According to harmonic transition-state theory on rev-vdW-DF2, the reaction Ru(PhEt)(chd)* → Ru(chd)* + PhEt* on Ru(10-11) (PhEt: ethylbenzene, chd: 1,3-cyclohexadiene) (remark: this method missed its lab check on barriers; the path may rise further; only an estimate, as no saddle converged) has a log10 k_fwd (s⁻¹) at 200 °C of 5.0, a log10 k_fwd (s⁻¹) at 300 °C of 6.4, a log10 k_fwd (s⁻¹) at 400 °C of 7.4, a log10 kb (s⁻¹ per site, unit coverages) at 300 °C of -21.8 and a log10 of the reaction probability per gas-surface collision at 300 °C of 0.0.
At the harmonic transition-state theory on RPBE//rev-vdW-DF2 level, MoO(OH)Br2(ads) → MoO2Br2(ads) + H(ads) on the Mo(110) surface shows a log10 k_fwd (s⁻¹) at 200 °C of 9.5, a log10 k_fwd (s⁻¹) at 300 °C of 10.1, a log10 k_fwd (s⁻¹) at 400 °C of 10.6 and a log10 kb (s⁻¹ per site, unit coverages) at 300 °C of 0.2.
At the harmonic transition-state theory on optB88-vdW//rev-vdW-DF2 level, the bond-breaking step RhCl(CO)2* → Rh(CO)2* + Cl* on oxygen-precovered rhodium (111), 9.9 O nm⁻² (1.01 nm² cell) (remark: the same calculation in rev-vdW-DF2 missed its lab check on clean surfaces' barriers; the layer rearranges into a higher form than its reference, and a lower one may exist; the search may have missed a lower arrangement of the layer) shows a log10 k_fwd (s⁻¹) at 200 °C of 5.6, a log10 k_fwd (s⁻¹) at 300 °C of 6.9, a log10 k_fwd (s⁻¹) at 400 °C of 7.8, a log10 kb (s⁻¹ per site, unit coverages) at 300 °C of 10.9 and a common logarithm of the reaction probability per surface collision from the gas phase at 300 °C, layer blocking not included of 0.0.